Compound	System	Method	Remark	Result
oxygen vacancy with incorporated nitrogen near the interface between amorphous HfO₂ and the amorphous In₃GaZn₂O₈ beneath it	at a depth of 0.0 Å in amorphous HfO₂ from interface 2	HISS	one site in one model; a metastable level in HSE06; the glass itself may hold the carrier; the same calculation in HSE06 missed its lab check	(0/-1) charge transition level above the a-In₃GaZn₂O₈ VBM 2.35 eV
oxygen vacancy with incorporated nitrogen near the interface between amorphous Al₂O₃ and the amorphous In₃GaZn₂O₈ beneath it	at a depth of 0.6 Å in amorphous In₃GaZn₂O₈ from interface 2	DFT-r2SCAN	one site in one model; the glass itself may hold the carrier; the same calculation in HSE06 missed its lab check	(+1/0) charge transition level above the a-In₃GaZn₂O₈ VBM 0.60 eV; (0/-1) charge transition level above the a-In₃GaZn₂O₈ VBM 0.97 eV